compound	symmetry	functional	formation energy [eV per atom]
GaInIr₂Ca₄N₂	I4/mmm	rev-vdW-DF2	-0.6
Al₂CuNiIr₂Ti₂	P4̄m2	HSE	-0.8
K2TiF4Cl2	C2/m	DFT-LDA	-3.0
TiSi₃C₄	Amm2	PET-OMat-S (machine-learned potential)	-0.1